Computed values

transition-state theory on r2SCAN+rVV10 predicts that the etch step Cl2(g) → Cl (held as an anion, near the surface but with no covalent bond to it) + Cl (on the site's own Si and its neighbour Si), with the surface's Si-Si (the named bond) parted (the first reaction of Cl2 near the Si-Si dimer bond of (*Ge)2(*SiCl)SiCl; Ge in place of two of the site's Si neighbours) on dimer-reconstructed Si(100)-(2×1) surface with each dimer atom capped by one Cl (simulation cell with a 1.18 nm² cross-section parallel to the surface) (remark: this method missed its lab check on barriers; another bond may react more easily) has a base-10 logarithm of the forward rate per unoccupied site in s⁻¹, from the gas at 1 Torr, 25 °C of -6.0, a base-10 logarithm of the forward rate per unoccupied site in s⁻¹, from the gas at 1 Torr, 250 °C of -2.4, a base-10 logarithm of the forward rate per unoccupied site in s⁻¹, from the gas at 1 Torr, 600 °C of -0.3, a base-10 logarithm of the forward rate constant in s⁻¹ at 25 °C, with the adsorbed state as the initial state of 0.9 and a base-10 logarithm of the forward rate constant in s⁻¹ at 250 °C, with the adsorbed state as the initial state of 5.5. r2SCAN+rVV10 predicts that wurtzite AlN with Y on 8.33% of the cation sites (stress-free, one quasi-random Al44Y4N48 cell) (remark: not checked against measurements) has an a-axis length of 3.166 Å and a c of 5.020 Å. optB88-vdW//rev-vdW-DF2 gives the reaction Ta((CH3)3CN)(N(CH3)2)2(NH)* → Ta((CH3)3CN)(N(CH3)2)2N* + H* on N-terminated ε-TaN(10-11) (remark: this method puts whole depositions too far uphill) a reaction energy E_rxn, non-interacting separate adsorbates of -0.96 eV. RPBE//rev-vdW-DF2 gives the decomposition of chemisorbed or physisorbed Al(CH3)2Cl2 to surface-bound Al(CH3)2Cl and Cl on Al/Sc-terminated Al3Sc(111) an intrinsic activation energy of the surface step, from the adsorbed reactant of 0.18 eV. ωB97X-D3(BJ) gives the reactant-side complex (gas-phase ligand exchange, HfI4 + SiH3N(CH3)2 → Hf(N(CH3)2)I3 + SiH3I) (singlet spin state) a S − S(separated reactants) at 298 K and 1 bar of -182.1 J/(mol K) and an overall charge on the first reactant's atoms by Hirshfeld (stockholder) partitioning of -0.13 e. scalar-relativistic LDA gives an isolated system of one neutral boron atom and one neutral niobium atom (lowest electronic state found, head-on collision, vs. center-of-mass energy) (remark: not checked against measurements) a distance of closest approach r_0 at E = 1 eV of 1.361 Å, a distance of closest approach r_0 at E = 3 eV of 1.308 Å, a distance of closest approach r_0 at E = 10 eV of 1.187 Å, a distance of closest approach r_0 at E = 30 eV of 1.009 Å, a distance of closest approach r_0 at E = 100 eV of 0.786 Å and a distance of closest approach r_0 at E = 300 eV of 0.575 Å. binary-encounter-Bethe (BEB) theory on Hartree-Fock orbitals with an ωB97M-V threshold gives gaseous SeMe(iPr) (name: isopropyl(methyl)selenium) (remark: not checked against measurements) a total electron-impact ionization cross section at 10 eV of 0.599 Å², a total electron-impact ionization cross section at 12 eV of 1.32 Å², a total electron-impact ionization cross section at 15 eV of 2.85 Å², a total electron-impact ionization cross section at 20 eV of 6.27 Å², a total electron-impact ionization cross section at 30 eV of 11.1 Å² and a total electron-impact ionization cross section at 50 eV of 14.9 Å². r2SCAN+rVV10 predicts that an N atom (bonded to 3 C and Al) of gaseous (ethyldimethylamine)trihydridoaluminium (AlH3(NEtMe2)) (molecule in isolation) has a min. N-C bond distance of 1.48 Å, a largest bond length d(N–C) of 1.49 Å and a r(N-Al) of 2.05 Å. RPBE gives an isolated Mo adatom on Ru(0001) whose top layer contains Pt at a fraction of 1/4 (remark: the same calculation in r2SCAN+rVV10 missed its lab check on metal adatoms; the added element's arrangement is assumed) an E_ad, free-atom reference (negative for exothermic adsorption) of -4.690 eV. DD-PBE0 predicts that a-InGaZnO (In:Ga:Zn = 4:1:1) with one O atom replaced by N (on the site of a host O formerly bound to In (2.05 Å), In (2.18 Å), In (2.26 Å) and In (2.46 Å)) (remark: a learned potential made the glass; not checked against measurements, and a related check on crystals missed; a single hole may be bound too weakly; one site in one model) has a (+/0) thermodynamic transition level below the conduction band edge of 0.87 eV, a (0/-) thermodynamic transition level below the conduction band edge of 0.50 eV, a (+/0) thermodynamic transition level above the valence band edge of 2.09 eV and a (0/-) thermodynamic transition level above the valence band edge of 2.46 eV. HSE06 ΔSCF on r2SCAN+rVV10 geometries gives an N atom (in C4H12N2Zr; bonded to 2 C and Zr; accepting an H bond from O; one of 2 alike) of the adsorbed product of the step O-H* + O-Zr(NMe2)3* → (O)2Zr(NMe2)2* + HNMe2 (earlier: Zr(NMe2)4 binds at O-H and loses NMe2 as HNMe2) on hydroxylated α-Al2O3(0001), with 15.3 bridging OH per nm² (coverage 0.73 per nm²) (remark: its lab check passed, but had no case like this; the product may have lower forms) a N 1s core ionization energy (relative to the vacuum level of the surface with no adsorbate, calibrated using one experimental peak) of 401.63 eV. RPBE on rescaled rev-vdW-DF2 geometries gives N at a subsurface interstitial site of Al-terminated θ-CuAl2(001) (1.4 × 10¹⁴ N atoms/cm², most stable position in the 2.15–5 Å depth range) (remark: the same calculation in rev-vdW-DF2 missed its lab check on pure metals) an incorporation energy of N with μ_N = E(NH3) − 3/2 E(H2) (gas-phase molecules, negative when exothermic) of 0.36 eV and an energy difference ΔE with respect to N at the surface adsorption site of 0.54 eV. ωB97M-V//ωB97X-D3(BJ) gives the gas-phase addition reaction of CrO2Cl2 with H2 giving Cr(OH)2Cl2 (remark: not checked against measurements) a H(products) − H(reactants) at 298 K of -274.2 kJ mol⁻¹, a ΔG_rxn (100 °C, 1 bar) of -241.9 kJ mol⁻¹, a ΔG_rxn (200 °C, 1 bar) of -233.1 kJ mol⁻¹, a ΔG_rxn (300 °C, 1 bar) of -224.4 kJ mol⁻¹ and a ΔG_rxn (400 °C, 1 bar) of -215.7 kJ mol⁻¹. r2SCAN predicts that an O atom (bonded to 1 In and 2 Ga; 3.15 Å from the defect) at an O vacancy (charge +2; the missing O was bonded to 2 In and 1 Ga; nearest metals In at 2.5 Å, Ga at 3.0 Å, In at 3.0 Å, Zn at 3.1 Å and In at 3.3 Å) in low-density amorphous structure of InGaZnO4 at 5.53 grams per cubic centimetre (remark: such values missed their lab check; a learned potential made the glass; the sign means little, as η is near 1) has a C_Q(¹⁷O) of 4.32 MHz and a quadrupolar asymmetry parameter η_Q of 0.93. r2SCAN+rVV10 predicts that a perovskite superlattice with SrTiO3 and BaTiO3 layered parallel to the (001) plane (3 and 1 cation planes in turn, stress-free, space group Cm) (remark: not checked against measurements; its symmetry isn't settled) has an O character of the VBM of 0.99, a Ti contribution to the conduction band minimum of 0.93 and an O contribution to the conduction band minimum of 0.05. optB88-vdW//PBE0-D3(BJ) gives the gas-phase reaction Al(EtCp)I2 → AlI2 + EtCp (remark: not checked against measurements) a 298 K enthalpy of reaction of 280.2 kJ mol⁻¹.